Computed values

compound; symmetry; system; theory; remark; activation energy of diffusion with equilibrium vacancies (W-rich) [eV]; activation energy of diffusion with equilibrium vacancies (Si-rich) [eV]
tetragonal WSi2; I4/mmm; Ru diffusing by the vacancy mechanism, W-site species + V_W pair, chemical-potential range cut off by elemental precipitation or spontaneous vacancies, stability against other compounds not imposed; r2SCAN; "this method missed its lab check; may not be converged with the cell's size; an upper bound; diffusion in real samples may be far faster"; 10.02; 9.08